DFT results

In2HfCl2Br4 in C2/m, (001) surface, 11.9 Å film / HSE / computed band gap 3.75 eV